Calculated properties

compound  method  remark  activation barrier relative to the adsorbed reactant [eV]
AlH2* → AlH* + H* on Rh(111)  RPBE//rev-vdW-DF2  a bond is so stretched that an adsorbate may be little more than its pieces  0.04